Calculated properties

compound & system & method & remark & E_vac − E_VBM [eV] \\
\hline
WS2 & sheet, two layers, parallel, S over S & SCAN & - & 5.77 \\
MnBi2Te4 & two-dimensional crystal, bilayer, 180° twist, Te on top of Bi & rSCAN & doubtful & 4.85 \\